First-principles data

compound & symmetry & system & theory & remark & ΔV on adding one F atom [Å^3] \\
\hline
trigonal Sc$_{2}$Zr$_{3}$N$_{4}$ & #164 & F$_{\mathrm{i}}$ & r2SCAN meta-GGA & with one N atom pushed out of its site & 0.6 \\